When a regular Si-Si bond with added H and Cl near the interface of SiO2 on Si(001) (model 2) (1.9 Å into the Si from interface 1) is calculated with hybrid DFT (HSE06) (remark: one site in one model; not checked against measurements), the binding energy (positive if bound) relative to a free H atom and a free Cl atom (charge +2 before and after) is 4.26 eV, the binding energy (positive if bound) relative to a free H atom and a free Cl atom (charge +1 before and after) is 4.41 eV, the binding energy (positive if bound) relative to a free H atom and a free Cl atom (charge 0 before and after) is 4.58 eV, the binding energy (positive if bound) relative to a free H atom and a free Cl atom (Fermi level at the VBM of Si) is 4.58 eV, the binding energy (positive if bound) relative to a free H atom and a free Cl atom (Fermi level at mid-gap of Si) is 4.58 eV and the binding energy (positive if bound) relative to a free H atom and a free Cl atom (Fermi level at the CBM of Si) is 4.58 eV.